* Cu4Ag (space group Pmmn): r²SCAN absorption cross section per particle volume (C_abs/V) for a small sphere immersed in water, 400 to 700 nm 29 μm²/μm³, absorption cross section per particle volume (C_abs/V) for a small sphere immersed in water, 700 to 1350 nm 1.2 μm²/μm³
* tetragonal YNi2GeSi (space group I4mm): r²SCAN absorption cross section per particle volume (C_abs/V) for a small sphere immersed in water, 400 to 700 nm 21 μm²/μm³, absorption cross section per particle volume (C_abs/V) for a small sphere immersed in water, 700 to 1350 nm 8.0 μm²/μm³